CeAg3Br7 [Cm] by r2SCAN+rVV10 -> formation energy -1.0 eV atom⁻¹
Th2Ni7 [R-3m] by r2SCAN meta-GGA -> mean Bader atomic volume of thorium 20.2 Å^3, mean Bader atomic volume of nickel 12.8 Å^3
Na4InPu3S8 [R-3m] by HSE06 hybrid DFT -> calculated band gap 1.1 eV
La2WO6 (lanthanum tungsten oxide) [P2/c] by r2SCAN meta-GGA -> electric field gradient (EFG) Vzz at tungsten nuclei -26.9 ×10²¹ V/m², electric field gradient asymmetry η at the tungsten nucleus 0.42
WO3 [P212121] by r2SCAN meta-GGA -> mean Bader atomic volume of tungsten 9.0 Å^3, mean Bader atomic volume of oxygen 14.5 Å^3
Ni12Pt2Si7 (nickel platinum silicide) [P-6] by r2SCAN meta-GGA -> g(EF) 0.38 per eV per atom
CaNbSi2O7 [C2] by r2SCAN shifted to the HSE06 gap -> refractive index extrapolated to infinite wavelength 1.81, ε∞ 3.28, refractive index at a wavelength of 589 nm 1.93, Δn (long-wavelength limit) 0.055, refractive-index anisotropy at 589 nm 0.069, photon energy at which the direct absorption coefficient reaches 1 μm⁻¹ 2.32 eV
intermetallic SrSn4 [Imma] by r2SCAN meta-GGA -> average QTAIM charge of Sr 1.35 e, average QTAIM charge of Sn -0.34 e
Fr2ScF5 (francium scandium fluoride) [P4/mmm] by r2SCAN shifted to the HSE06 gap + SOC -> refractive index extrapolated to infinite wavelength 1.49, ε∞ 2.23, refractive index at a wavelength of 589 nm 1.50, Δn (long-wavelength limit) 0.011, refractive-index anisotropy at 589 nm 0.012, Abbe coefficient 72
Ba3Al3P5 (barium aluminum phosphide) [R-3c] by r2SCAN+rVV10 -> effective mass of holes in the a–b plane 1.6 m₀, m*h,∥c 2.4 m₀
CaYbInS4 (calcium ytterbium indium sulfide) [Pnma] by r2SCAN+rVV10 -> S 3p electron count per atom (filled states) 4.9, VBM-referenced center of mass of the occupied S 3p partial DOS -1.60 eV
intermetallic Ca2YCu9 [P63/mmc] by r2SCAN meta-GGA -> V/N 16 Å³ per atom
C9H6OS [Pc] by r2SCAN+rVV10 -> electric field gradient (EFG) Vzz at oxygen nuclei -14.2 ×10²¹ V/m², electric field gradient asymmetry η at the oxygen nucleus 0.20, O NQCC (absolute value) 8.77 MHz, position of the highest-frequency peak in the oxygen NQR spectrum 2.61 MHz, electric field gradient (EFG) Vzz at sulfur nuclei 16.4 ×10²¹ V/m², electric field gradient asymmetry η at the sulfur nucleus 0.77
CmSCl [P21/c] by r2SCAN+rVV10 -> formation energy -2.4 eV atom⁻¹
FeBrCl2 [Imma] by r2SCAN+U+rVV10 -> mean atomic spin moment of iron including its induced spin density 5 Bohr magnetons
NaY3Te4 (sodium yttrium telluride) [Cmmm] by HSE06 hybrid DFT -> calculated band gap 0.0 eV
intermetallic ZnIn2Ga6 [P2/m] by r2SCAN meta-GGA -> G 13.3 GPa, Young's modulus (Y) 36.9 GPa, Poisson coefficient 0.39, mass density 6.70 g cm⁻³, bulk modulus B 54.5 GPa, universal anisotropy index A^U 1.7
intermetallic Y2Ni [Cmc21] by r2SCAN meta-GGA -> mean Bader atomic volume of yttrium 21.2 Å^3, mean Bader atomic volume of nickel 31.0 Å^3
Sc4RhGe8 (scandium rhodium germanide) [Pmm2] by r2SCAN meta-GGA -> small-sphere absorption in water over the 400–700 nm range 14 μm²/μm³, small-sphere absorption in water over the 700–1350 nm range 5.5 μm²/μm³
C28H24O4S4 [P-1] by HSE06 hybrid DFT -> calculated minimum direct band gap 3.92 eV, bandgap calculated with spin–orbit coupling (SOC) 3.90 eV
TmRh3B [Pm-3m] by r2SCAN meta-GGA (remark: 4f moments left out) -> slope of ln(magnetic moment) vs. ln(volume) 7.06, bulk modulus B 203 GPa
intermetallic Rh6PtAl [C2/m] by r2SCAN meta-GGA -> worst-axis resistivity scaling figure of merit ρ0 × λ 12.9 ×10⁻¹⁶ Ω m²
AlGe (aluminum germanide) [Cm] by r2SCAN meta-GGA -> small-sphere absorption in water over the 400–700 nm range 7.2 μm²/μm³, small-sphere absorption in water over the 700–1350 nm range 3.2 μm²/μm³
Rb3BaPu2O9 (rubidium barium plutonium oxide) [Cm] by r2SCAN+U -> total spin moment M_spin with spin–orbit coupling (SOC) 0.92 μB per formula unit
Cu3MnTe4 (copper manganese telluride) [P-43m] by r2SCAN+rVV10 -> Mn-projected spin moment magnitude from a calculation with spin-orbit coupling 3.89 Bohr magnetons
Tl3Sc3HfSe8 (thallium scandium hafnium selenide) [R-3m] by r2SCAN+rVV10 -> electric field gradient (EFG) Vzz at hafnium nuclei -1.48 ×10²¹ V/m², electric field gradient asymmetry η at the hafnium nucleus 0.00, Hf NQCC (absolute value) 120 MHz, position of the highest-frequency peak in the hafnium NQR spectrum 25.8 MHz
Ti2NiIr2CuAl2 [P-4m2] by r2SCAN meta-GGA -> magnetic moment 0.0 μB per atom
Zn2Ni3O8 (zinc nickel oxide) [P63mc] by r2SCAN+U shifted to the HSE06 gap -> calculated absorption onset relative to the band gap 0.27 eV, photon energy at which the direct absorption coefficient reaches 10 μm⁻¹ 2.29 eV, absorption coefficient at 589 nm from direct transitions 1.1 per μm, limiting efficiency of a 0.5-micrometre-thick solar cell based on the direct absorption spectrum 17.8 %
Rb3YTh2Te6 (rubidium yttrium thorium telluride) [C2/m] by r2SCAN+rVV10 -> average QTAIM charge of Rb 0.76 e, average QTAIM charge of Y 1.78 e, average QTAIM charge of Th 1.91 e, average QTAIM charge of Te -1.31 e
Ho5Zr3Ni16As12 [P-62m] by r2SCAN meta-GGA -> partial DOS of Ho 5d states at EF per eV and Ho atom 0.30, partial DOS of Zr 4d states at EF per eV and Zr atom 0.68, partial DOS of Ni 3d states at EF per eV and Ni atom 0.64, partial DOS of As 4s states at EF per eV and As atom 0.013, partial DOS of As 4p states at EF per eV and As atom 0.26
BiCo3O8 (bismuth cobalt oxide) [P21] by r2SCAN+U -> Bi 6s electron count per atom (filled states) 1.2, VBM-referenced center of mass of the occupied Bi 6s partial DOS -9.02 eV, Bi 6p electron count per atom (filled states) 1.0, VBM-referenced center of mass of the occupied Bi 6p partial DOS -4.37 eV, Co 3d electron count per atom (filled states) 7.0, VBM-referenced center of mass of the occupied Co 3d partial DOS -3.07 eV
LaPdCd [P-62m] by r2SCAN meta-GGA -> reflectance trough wavelength 460 nm, reflectivity at the dip wavelength 40 %